Calculated properties

## MgIn₃ (space group Fmmm, #69)
HSE12s results
density of states within about 0.4 eV of the Fermi energy: 0.362 states/eV per atom

## Ga7NP3Sb3 (space group R3m), on the lattice of Ga7NP3As3
r2SCAN+SOC results
density of states within about 0.4 eV of the Fermi energy: 0.102 states/eV per atom

## Mo₃W (space group Pm3̄n, #223)
DFT-PBEsol results
density of states within about 0.4 eV of the Fermi energy: 0.629 states/eV per atom
maximum zone-centre phonon frequency ω_max of the modelled cell: 277.0 cm^-1

## BaSrPt₂Ge₆ (space group Amm2, #38)
OFR2 results
density of states within about 0.4 eV of the Fermi energy: 0.328 states/eV per atom

## Pt5Se6Te4 (space group P3m1), at 1.5 GPa
r2SCAN+D3(BJ) results
density of states within about 0.4 eV of the Fermi energy: 0.300 states/eV per atom

## Sb₄Al₃PAs₆ (space group R3m, #160)
TM results
density of states within about 0.4 eV of the Fermi energy: 0.169 states/eV per atom

## TaNb₃C₄ (space group I4/mmm, #139)
DFT-HSE06 results
density of states within about 0.4 eV of the Fermi energy: 0.275 states/eV per atom
maximum zone-centre phonon frequency ω_max of the modelled cell: 616.0 cm^-1

## Ca₄Co₄BCSi₂ (space group C2/m, #12)
DFT-HSE06 results
density of states within about 0.4 eV of the Fermi energy: 0.318 states/eV per atom
maximum zone-centre phonon frequency ω_max of the modelled cell: 938.1 cm^-1

## Co4GaAl3 (space group Pmmm)
r2SCAN+rVV10 results
density of states within about 0.4 eV of the Fermi energy: 0.489 states/eV per atom

## SrMg6InGa (space group P4mm)
PBEsol+D3(BJ) results
density of states within about 0.4 eV of the Fermi energy: 0.387 states/eV per atom

## Ti₅VCN₅ (space group P3m1, #156)
DFT-PBEsol results
density of states within about 0.4 eV of the Fermi energy: 0.430 states/eV per atom
modulus of rigidity (Hill average): 202.9 GPa
modulus of elasticity (Hill average): 497.0 GPa
C11: 559.3 GPa
C12: 162.9 GPa
C13: 180.8 GPa

## Zr₃O (space group R3̄c, #167)
DFT-r2SCAN results
density of states within about 0.4 eV of the Fermi energy: 0.524 states/eV per atom

## Hf4ZrS9Te (space group P3m1)
r2SCAN+SOC results
density of states within about 0.4 eV of the Fermi energy: 0.172 states/eV per atom

## B2 YAu
DFT (LDA) results
density of states within about 0.4 eV of the Fermi energy: 0.674 states/eV per atom

## CrTiAs₂ (space group P3̄m1, #164)
DFT-PBEsol results
density of states within about 0.4 eV of the Fermi energy: 0.613 states/eV per atom
maximum zone-centre phonon frequency ω_max of the modelled cell: 307.4 cm^-1
maximum site-projected spin moment: 2.375 Bohr magnetons

## AuAl (space group P4/nmm, #129)
LDA (VWN) results
density of states within about 0.4 eV of the Fermi energy: 0.278 states/eV per atom

## TaZrSi (space group I4/mmm, #139)
DFT-r2SCAN results
density of states within about 0.4 eV of the Fermi energy: 0.580 states/eV per atom
maximum zone-centre phonon frequency ω_max of the modelled cell: 396.2 cm^-1

## LiMgAu2 (space group Cmmm)
OFR2 results
density of states within about 0.4 eV of the Fermi energy: 0.266 states/eV per atom

## Zr₃Co₄Ge₄ (space group Immm, #71), (001) biaxial strain, ε = -1.6%
r2SCAN+rVV10 results
density of states within about 0.4 eV of the Fermi energy: 0.642 states/eV per atom
strain energy per atom: 8.673 meV per atom
mean in-plane stress (negative in compression): -6.214 GPa

## Ni₂Ta₄S₇O₅ (space group Amm2, #38)
DFT-r2SCAN results
density of states within about 0.4 eV of the Fermi energy: 0.214 states/eV per atom
maximum zone-centre phonon frequency ω_max of the modelled cell: 862.4 cm^-1
maximum site-projected spin moment: 0.795 Bohr magnetons

## AlB2-type HfB2 (space group P6/mmm)
OFR2 results
density of states within about 0.4 eV of the Fermi energy: 0.095 states/eV per atom

## Y₆AlGaN₂ (space group Fm3̄m, #225)
r2SCAN+rVV10 results
density of states within about 0.4 eV of the Fermi energy: 0.372 states/eV per atom

## Ga₄B₃Sb₇ (space group R3m, #160)
DFT-r2SCAN results
density of states within about 0.4 eV of the Fermi energy: 0.050 states/eV per atom

## WAuSe₄ (space group P2/m, #10), keeping the CrAuSe₄ lattice
r2SCAN+rVV10 results
density of states within about 0.4 eV of the Fermi energy: 0.422 states/eV per atom